Q: What does r2SCAN meta-GGA give for BeHg6Te7 (R3)?
A: The computed largest gap near EF is 0.209 eV and the computed E_LUMO − E_HOMO is 0.209 eV.

Task: estimate the GGA-PBEsol result for Pb_In in ordered In₀.₂₅Ga₀.₅Al₀.₂₅P (#6) (1 in 4).
Answer: substitution energy E_sub 1.66 eV

Task: estimate the GGA-PBEsol result for ZnTiN2 (Pna21).
Answer: E_f -0.94 eV atom⁻¹

Q: What does r2SCAN meta-GGA give for an Ag₃Al₇(110) slab (#12) (8.7 Å film)?
A: The work function φ is 4.13 eV.

Task: estimate the MACE-MPA-0 (machine-learned potential) result for Ca₂YAg (#99).
Answer: volume per atom 32.6 Å³ per atom

Q: What does r2SCAN meta-GGA give for Pb_Al in nickel(II) aluminate (NiAl₂O₄) (#141) (1 in 8)?
A: The electronic DOS in a window of about ±0.4 eV centered on the Fermi energy is 0.160 states/eV per atom, the spin polarization near EF is -54.79 %, the net spin magnetization integrated over the cell is 8.1 Bohr magnetons and the maximum spin magnetic moment on a single atom is 1.656 Bohr magnetons.

Q: What does r2SCAN+rVV10+SOC give for the (110) surface of Hf2PdAu3 (P4mm) (4.9 Å film)?
A: The electronic DOS in a window of about ±0.2 eV centered on the Fermi energy is 0.653 states/eV per atom.

Task: estimate the r2SCAN meta-GGA result for neutral Vac_Lu in lanthanum lutetium oxide (LaLuO₃) (#194) (30-atom cell, from the pure elements).
Answer: formation energy 14.18 eV

Q: What does HSE06 hybrid DFT give for neutral Tiᵢ in Ti₃N (#167) (32-atom cell, Ti-rich) (remark: doubtful: it includes the strain energy of another functional's geometry)?
A: The formation energy is 4.59 eV.

Q: What does HISS give for Br_Te in B2 neptunium monotelluride (1 in 16)?
A: The net spin magnetization integrated over the cell is 78.25 Bohr magnetons and the maximum spin magnetic moment on a single atom is 4.211 Bohr magnetons.

Task: estimate the DFT-LDA result for Sn4Ge4Se5Te3 (Pm).
Answer: me* 0.21 mₑ

Q: What does HSE06 hybrid DFT give for a WVO₄(001) slab (#113) (11.1 Å film) (remark: doubtful)?
A: The computed energy gap is 0.50 eV.